Calculated properties

formula & space group & case & method & remark & result & experiment \\
\hline
ErAuCu$_{4}$ & F-43m, #216 & +1.2% (001) biaxial strain & CHGNet 0.3.0 (machine-learned potential) & - & average volume per atom 15.0 A^3/atom & - \\
CsBe4P3 & P4/mmm & -1% uniaxial strain along [100] & HSE06 & - & computed smallest direct gap 1.527 eV & - \\
HgAsAlSeTe3 & P1 & - & PBEsol & doubtful & static dielectric constant ε$_{0}$ 22.7 & - \\
CdMg3O4 & R-3m & - & DD-RSH-CAM & - & computed E$_{g}$ 5.53 eV & - \\
KBrCl$_{2}$ & R-3m, #166 & - & r2SCAN & without LO-TO splitting & highest optical phonon frequency at Γ 272 cm^-1 & - \\
Cs2H6GeO6 & R-3 & - & PBEsol & - & computed E$_{g}$ 3.94 eV & - \\
alpha-FeSi$_{2}$ & - & -2.4% (001) biaxial strain & HSE06 & - & computed E$_{g}$ 0.00 eV & unstrained FeSi2 (β, Cmce): band gap = 0.85 eV (direct, approximate) \\
A15 Ta$_{3}$Au & - & [001] axis strained by +1%, remaining dimensions unchanged & PBEsol & - & computed E$_{g}$ 0.00 eV & unstrained Ta3Au (A15, Pm-3n): band gap = 0 eV (a metal, no gap) \\
CsLi2N & P1 & - & DD-RSH-CAM & - & computed E$_{g}$ 1.62 eV & - \\
RbInGeBr6 & P312 & - & LAK & doubtful: it relaxed to a cell whose proportions differ from the given one's by over 8% & computed smallest direct gap 2.973 eV & - \\
HfTi$_{2}$Al$_{4}$ & I4/mmm, #139 & - & PBEsol & - & average volume per atom 16.7 A^3/atom & - \\
SiC & P-6m2, #187 & uniaxial strain ε = -0.5% along [11-20] & r2SCAN+rVV10 & - & strain energy 0.546 meV per atom; uniaxial stress (tension positive) -2.472 GPa & - \\
Pb$_{6}$SSe$_{5}$ & C2/m, #12 & +0.5% (100) biaxial strain & HISS & - & average volume per atom 28.8 A^3/atom & - \\
CdZr & P4/nmm, #129 & - & LAK & - & average volume per atom 23.4 A^3/atom & - \\
Pb$_{2}$Sn$_{2}$CdTe$_{5}$ & P3m1, #156 & - & r2SCAN & - & hole eff. mass (directional harmonic avg.) 0.555 m_0 & - \\
ordered Mo$_{0.5}$W$_{0.5}$Si$_{2}$ & Cmmm, #65 & at the lattice parameters of MoWGe$_{4}$ & HSE06 & - & mean density of states in a window of roughly ±0.2 eV centred on E$_{F}$ 0.055 states/eV per atom & - \\
BaCa2O3 & Immm & - & HSE06 & - & ρ 4.351 g cm⁻³; average nearest-neighbour interatomic distance 2.382 Å; lattice parameter a 3.646 Å; b 4.653 Å; length of lattice vector c 11.95 Å; avg. NN distance at the Ca site (5 neighbors) 2.305 Å & - \\
CdMnSn & P4/nmm & - & HSE06 & not the ground state & computed E$_{g}$ 0.00 eV & - \\
BaPdAgGa & R3m, #160 & - & MACE-MPA-0 (machine-learned potential) & - & C$_{44}$ 12.26 GPa; Poisson's ratio ν$_{H}$ in the Hill approximation 0.328; longitudinal acoustic velocity (polycrystalline average) 3.059 km s⁻¹; polycrystalline transverse sound velocity 1.546 km s⁻¹; θ$_{D}$ from elastic constants 174.6 K & - \\
Ti$_{2}$PdAl$_{3}$ & R-3m, #166 & at the lattice parameters of Zr$_{2}$PdAl$_{3}$ & HSE06 & - & softest optical mode frequency at q = 0 (negative if unstable) 101.5 cm^-1 & - \\
ordered Zn$_{0.5}$Cd$_{0.5}$Cl$_{2}$ & P222$_{1}$, #17 & - & r2SCAN+D3(BJ)-ATM & - & average high-frequency dielectric constant 2.841; long-wavelength index of refraction (isotropic average) 1.685 & - \\
LiTiRhPb & F-43m & - & PBEsol & - & softest optical mode frequency at q = 0 (negative if unstable) 164.6 cm^-1; average high-frequency dielectric constant 22.82; mean phonon thermal conductivity κ$_{ph}$ at a temperature of 300 K 6.922 W/mK; average lattice thermal conductivity of the isotopically pure crystal at 300 K 6.963 W/mK; long-wavelength index of refraction (isotropic average) 4.777; Δn (n$_{e}$ − n$_{o}$) 0.000 & - \\
Ga$_{2}$S$_{2}$Te & I4$_{1}$md, #109 & - & PET-OMAD-S+D3(BJ) (machine-learned potential) & - & average volume per atom 23.5 A^3/atom & - \\
ZrSe$_{2}$ & R-3m, #166 & - & optB88-vdW & - & average volume per atom 26.5 A^3/atom & - \\
InAl$_{2}$P$_{2}$Sb & Imm2, #44 & - & MN15-L & - & hole eff. mass (directional harmonic avg.) 0.372 m_0 & - \\
Zn$_{7}$Se$_{4}$S$_{2}$Te & Cm, #8 & - & r2SCAN & - & average electron effective mass 0.14 m_0 & - \\
IrCuAl$_{2}$ & P6$_{3}$mc, #186 & - & HSE06 & without LO-TO splitting & highest optical phonon frequency at Γ 386 cm^-1 & - \\
TiRh$_{7}$ & Fm-3m, #225 & - & GFN1-xTB (tight binding) & without LO-TO splitting & highest optical phonon frequency at Γ 227 cm^-1 & - \\
Y2In3Al3 & Pmmm & - & MACE-MPA-0 (machine-learned potential) & - & G$_{VRH}$ 38.05 GPa; polycrystalline Young's modulus (Hill) 94.06 GPa; Poisson's ratio ν$_{H}$ in the Hill approximation 0.236; longitudinal acoustic velocity (polycrystalline average) 4.426 km s⁻¹; polycrystalline transverse sound velocity 2.602 km s⁻¹; θ$_{D}$ from elastic constants 305.2 K & - \\
Nb$_{2}$V$_{3}$Al & R-3m, #166 & (11-20) in-plane biaxial strain of +2.4%, no out-of-plane cell relaxation & r2SCAN+SOC & - & mean density of states in a window of roughly ±0.2 eV centred on E$_{F}$ 1.061 states/eV per atom; strain energy 20.67 meV per atom; direction-averaged in-plane stress σ$_{ip}$ (positive for tension) 8.601 GPa & - \\
CoAg$_{7}$ & Fmmm, #69 & - & PBEsol & - & polycrystalline transverse sound velocity 1.927 km s⁻¹; θ$_{D}$ from elastic constants 256.5 K & - \\
WVSiN & Pmm2, #25 & - & PET-MAD-S 1.6 (machine-learned potential) & - & bulk modulus 239 GPa & - \\